Calculated properties

[r2SCAN on HSE06 geometries] quartz (SiO2) [P3221], C–Cu defect pair (C_{Si}–Cu_{i}), charge +2, spin 1/2, about C1 symmetry, nucleus: O with 2 Si at 1.62 to 1.64 Å, 2.49 Å from the atom with the most spin (remark: in a test radical the isotropic part was over 25% off the all-electron value): ¹⁷O isotropic hyperfine coupling constant = -8.07 MHz, anisotropic ¹⁷O hyperfine coupling constant b (A∥ = a + 2b) = -2.21 MHz
[ωB97M-V//r2SCAN+rVV10] amorphous Al2O3 surface with an F coverage of 7.2 nm⁻², reaction AlI* + F* + SiI4(g) → AlI2* + SiFI3(g) at a top Al atom (originally bonded to 2 O and 2 F), 1.11 nm² surface cell (remark: not checked against measurements; a state may be metastable; one patch of a glass that a learned potential made; the surface is metastable, as it has a lower form): reaction energy of the ligand's uptake = -0.11 eV
[r2SCAN-D4//ωB97X-D3(BJ)] gas-phase dissociative ionization e⁻ + Ir(C5Me5)(CO)2 → Ir(C5Me5)(CO)⁺ + CO + 2 e⁻ (remark: not checked against measurements): thermochemical threshold E_th(0 K) = 9.23 eV
[RPBE on r2SCAN geometries] NbC [Fm-3m], vacancy-mediated migration of Cu, occupying the C lattice site, associated with a missing C atom (remark: not checked against measurements; the ideal crystal is unstable in this method): solute–vacancy binding energy (positive = attractive) = -0.04 eV
[PW6B95-D3(BJ) on a saddle from the learned potential OrbMol-v2] gas-phase silylation reaction RuCl4 + SiH4 → Ru(SiH3)Cl3 + HCl (remark: not checked against measurements; DFT didn't confirm this saddle; a ground state's spin is unsure): singlet TS electronic energy with respect to the isolated reactants = 83.2 kJ mol⁻¹, transition-state electronic energy relative to the separated reactants (triplet path) = 12.2 kJ/mol
[r2SCAN ΔSCF on r2SCAN+rVV10 geometries] bare monoclinic HfO2(-111), Cl atom (bonded to B, and to Hf of the surface; one of 2 alike) of intact adsorbed BCl3, coverage 0.76 per nm² (remark: not checked against measurements): Cl 2p3/2 CLS vs. B-bonded Cl in gas-phase BCl3 = -2.69 eV, initial-state part of BE(Cl 2p3/2) − BE(2p3/2 of B-bonded Cl in BCl3 gas) = -0.94 eV, final-state component ΔE_final of the Cl 2p3/2 shift from Cl bonded to B in BCl3 gas = -1.75 eV
[PBEsol] 4H-SiC, Cu at the C position (CuC), polytype 4H, quasicubic carbon lattice site, charge-neutral with 3 unpaired electrons (remark: its small supercell probably lowers the symmetry; from a small supercell, whose images affect the defect strongly): interatomic separation r(Cu-Si) for the 4 Si atoms closest to Cu = 2.12 angstrom, Cu–Si stretching force constant for the 4 nearest Si neighbors = 12.5 eV/Å²
[RPBE//rev-vdW-DF2] TiCpCl3 adsorbed on Al-terminated Al3Ti(110) (remark: the same calculation in rev-vdW-DF2 missed its lab check): adsorbate binding energy (negative = attractive) = -0.10 eV, E_f (vs. Ti(s), CH4(g), HCl(g), H2(g)) = 1.99 eV